Y$_{5}$Ge$_{3}$ [P6$_{3}$/mcm] was studied in r²SCAN (remark: the magnetic order is undecided), where its maximum on-site magnetic moment equals 0.03 Bohr magnetons, its magnetisation μ$_{0M}$ equals 0.01 T, its magnitude of the spin polarization at the Fermi level equals 2 % and its min(E$_{non}$-FM) − E$_{FM}$ equals 0.0 meV per magnetic atom.

monoclinic Gd$_{2}$O$_{3}$ [C2/m] was studied in r²SCAN (remark: the magnetic order is undecided), where its maximum on-site magnetic moment equals 6.85 Bohr magnetons, its magnetisation μ$_{0M}$ equals 0.00 T and its min(E$_{non}$-FM) − E$_{FM}$ equals -4 meV per magnetic atom.

Ti$_{7}$Ni$_{6}$ [R$\bar{3}$m] was studied in r²SCAN (remark: the magnetic order is undecided), where its maximum on-site magnetic moment equals 0.57 Bohr magnetons, its magnetisation μ$_{0M}$ equals 0.20 T, its magnitude of the spin polarization at the Fermi level equals 18 % and its min(E$_{non}$-FM) − E$_{FM}$ equals 2 meV per magnetic atom.

Within r²SCAN, Fe$_{4}$Si [I4/m] is found to have a maximum on-site magnetic moment of 2.62 Bohr magnetons, a magnetisation μ$_{0M}$ of 2.01 T, a magnitude of the spin polarization at the Fermi level of 26 % and a min(E$_{non}$-FM) − E$_{FM}$ of 154 meV per magnetic atom.